LaCsTe2 (R-3m) by r2SCAN+rVV10 → energy change ΔE on separating out solid tellurium 2.93 eV per Te atom, relative mass loss Δm/m_0 for the first Te removal step 12.1 %